Calculated properties

[r2SCAN] CSScY (space group P6_3mc, #186), silicon dopant on a carbon site (SiC), 1 of 8 replaced: unit-cell edge length a = 3.628 Å, c lattice constant = 12.50 Å, avg. dopant–NN distance (6 neighbors) = 2.614 Å, relative change in volume per atom = 3.194 %